DFT results

Q: What does HISS give for CdGd3O (space group R-3m, rhombohedral) (uniaxial [0001] strain of -1%)?
A: The calculated E_gap is 0.00 eV.